DFT results

* baddeleyite-type hafnium oxide, La_Hf–Liᵢ, spin-1 center in the +2 charge state, symmetry close to C1: PBEsol on HSE06 geometries total spin-up minus spin-down population of the Hf atoms -0.04 electrons, total spin-up minus spin-down population of the La atoms 0.05 electrons, total spin-up minus spin-down population of the Li atoms 0.00 electrons, total spin-up minus spin-down population of the O atoms 2.00 electrons